DFT results

Calculations on a Si vacancy near the interface of SiO2 on Si(001) (model 3) (4.9 Å into the Si from interface 1, at a site bonded to 4 Si) with TASK (remark: one site in one model; one charge is only metastable; a nearby site is lower; a lower state of another sort isn't counted; a broken-symmetry spin state; the same calculation in HSE06 missed its lab check) yield a (+1/0) charge transition level above the Si VBM of -0.07 eV.
With HISS, we obtain for P on Si's site near the interface of HfSiO4 on Si(001) (3.2 Å into the Si from interface 1, the upper (001) face of Si against HfSiO4) (remark: one site in one model; one charge is only metastable; the same calculation in HSE06 missed its lab check) a (+1/0) charge transition level above the Si VBM of 1.42 eV.